RaHfF6 [R-3m] by r2SCAN => Bader volume averaged over Ra sites 27.1 Å3, Bader volume averaged over Hf sites 9.7 Å3, Bader volume averaged over F sites 15.5 Å3
BaNi2Ga3 [Cmcm] by r2SCAN => Bader volume averaged over Ba sites 24.9 Å3, Bader volume averaged over Ni sites 14.8 Å3, Bader volume averaged over Ga sites 17.2 Å3
SrLa2Rh9 [R-3m] by r2SCAN => Bader volume averaged over Sr sites 16.4 Å3, Bader volume averaged over La sites 19.9 Å3, Bader volume averaged over Rh sites 17.9 Å3
WNiPd [Cmcm] by r2SCAN => Bader volume averaged over W sites 14.2 Å3, Bader volume averaged over Ni sites 11.4 Å3, Bader volume averaged over Pd sites 14.8 Å3
Cu2InTe3 [Cc] by r2SCAN+rVV10 => Bader volume averaged over Cu sites 16.7 Å3, Bader volume averaged over In sites 24.2 Å3, Bader volume averaged over Te sites 36.5 Å3
Ba3Rh7Si2 [R-3m] by r2SCAN => Bader volume averaged over Ba sites 22.6 Å3, Bader volume averaged over Rh sites 20.1 Å3, Bader volume averaged over Si sites 10.2 Å3
RbKTeF6 [P3] by r2SCAN => Bader volume averaged over Rb sites 26.3 Å3, Bader volume averaged over K sites 19.3 Å3, Bader volume averaged over Te sites 13.8 Å3, Bader volume averaged over F sites 15.3 Å3
CsKUSe4 [Cmcm] by r2SCAN+rVV10 => Bader volume averaged over Cs sites 38.5 Å3, Bader volume averaged over K sites 24.8 Å3, Bader volume averaged over U sites 18.5 Å3, Bader volume averaged over Se sites 40.1 Å3
La2Ni12P7 [P-6] by r2SCAN => Bader volume averaged over La sites 18.3 Å3, Bader volume averaged over Ni sites 10.8 Å3, Bader volume averaged over P sites 14.7 Å3
RhIrPt14 [Amm2] by r2SCAN => Bader volume averaged over Rh sites 13.4 Å3, Bader volume averaged over Ir sites 15.1 Å3, Bader volume averaged over Pt sites 15.3 Å3
Ba5Ag6 [Cmmm] by r2SCAN => Bader volume averaged over Ba sites 33.4 Å3, Bader volume averaged over Ag sites 36.1 Å3
CsAgSe4 [P212121] by r2SCAN+rVV10 => Bader volume averaged over Cs sites 36.1 Å3, Bader volume averaged over Ag sites 22.1 Å3, Bader volume averaged over Se sites 30.4 Å3
La7Ir5 [C2/m] by r2SCAN => Bader volume averaged over La sites 24.1 Å3, Bader volume averaged over Ir sites 33.3 Å3
W4Al11 [P-1] by r2SCAN => Bader volume averaged over W sites 33.8 Å3, Bader volume averaged over Al sites 9.2 Å3
Au2ZrAl [Fm-3m] by r2SCAN => Bader volume averaged over Au sites 24.3 Å3, Bader volume averaged over Zr sites 13.2 Å3, Bader volume averaged over Al sites 10.3 Å3
La3Rh2Zn [P4/mmm] by r2SCAN => Bader volume averaged over La sites 22.3 Å3, Bader volume averaged over Rh sites 26.1 Å3, Bader volume averaged over Zn sites 25.6 Å3
AuSn6Se3S2 [C2/m] by r2SCAN+rVV10 => Bader volume averaged over Au sites 26.6 Å3, Bader volume averaged over Sn sites 22.0 Å3, Bader volume averaged over Se sites 28.7 Å3, Bader volume averaged over S sites 25.6 Å3
KCr(CO3)2 [R-3] by r2SCAN+U => Bader volume averaged over K sites 19.4 Å3, Bader volume averaged over Cr sites 7.8 Å3, Bader volume averaged over C sites 3.2 Å3, Bader volume averaged over O sites 14.3 Å3
ordered Hg0.5Zn0.5Te [Pna21] by r2SCAN+rVV10 => Bader volume averaged over Hg sites 29.1 Å3, Bader volume averaged over Zn sites 17.0 Å3, Bader volume averaged over Te sites 39.3 Å3
CsTl(SO4)2 [R-3] by r2SCAN => Bader volume averaged over Cs sites 36.2 Å3, Bader volume averaged over Tl sites 15.2 Å3, Bader volume averaged over S sites 3.6 Å3, Bader volume averaged over O sites 16.2 Å3
Y3C2Bi [P63/mmc] by r2SCAN => Bader volume averaged over Y sites 15.4 Å3, Bader volume averaged over C sites 20.4 Å3, Bader volume averaged over Bi sites 39.4 Å3
V5Ga4 [I4/mmm] by r2SCAN => Bader volume averaged over V sites 12.1 Å3, Bader volume averaged over Ga sites 16.4 Å3
C4H18Cl4CoN8O4 [P21/c] by r2SCAN+rVV10 => Bader volume averaged over Co sites 10.1 Å3, Bader volume averaged over C sites 4.1 Å3, Bader volume averaged over O sites 16.2 Å3, Bader volume averaged over N sites 15.5 Å3, Bader volume averaged over H sites 2.5 Å3, Bader volume averaged over Cl sites 30.9 Å3
LiCrSnS4 [Imma] by r2SCAN => Bader volume averaged over Li sites 3.6 Å3, Bader volume averaged over Cr sites 9.8 Å3, Bader volume averaged over Sn sites 14.6 Å3, Bader volume averaged over S sites 27.6 Å3